{"formula": "rock-salt niobium(IV) carbide", "experiment": "electron–phonon coupling constant = 0.72", "xc": "GGA-PBEsol", "λ_e-ph": 0.803, "electron MFP at 300 K [nm]": 4.093}
{"formula": "α-aluminium", "experiment": "electron–phonon coupling constant = 0.38 (by McMillan's formula)", "xc": "GGA-PBEsol", "λ_e-ph": 0.410, "electron MFP at 300 K [nm]": 22.91}
{"formula": "B2 ScCu", "sg": "Pm-3m, cubic", "xc": "r²SCAN", "λ_e-ph": 0.461, "electron MFP at 300 K [nm]": 4.434}